Calculated properties

compound & symmetry & system & method & volume [Å³ per atom] \\
\hline
NaLaAl4Si4 & P4/mmm, no. 123 & - & r²SCAN & 19 \\
La8Sn4O3 & Pmm2, no. 25 & - & r2SCAN+rVV10 & 28 \\
Bi4MgO9 & P2/c, no. 13 & - & HSE06 & 14 \\
HoNb3O6 & Cm, no. 8 & treated as non-magnetic & r²SCAN & 13 \\
WSbOF9 & P4/n, no. 85 & - & r2SCAN+rVV10 & 13 \\
PtAu3 & I4/mmm, no. 139 & - & r²SCAN & 17 \\
Ca5PtAu2 & Pbam, no. 55 & - & r²SCAN & 27 \\
CsBi(CO3)2 & C2/c, no. 15 & - & rev-vdW-DF2 & 16 \\
Sb3Se4 & C2/m, no. 12 & - & r2SCAN+rVV10 & 28 \\
GeSi2O6 & P4_32_12, no. 96 & - & r²SCAN & 14 \\
Nb15Si4N21 & P-6m2, no. 187 & - & r²SCAN & 11 \\
Zn5SeS4 & I-4m2 & - & HSE06 & 21 \\